Calculated properties

According to ωB97X-D3(BJ), gaseous WO2(NEt2)2⁺ (doublet, cation of: bis(diethylamido)dioxotungsten) has a O-W-O angle of 112 degrees.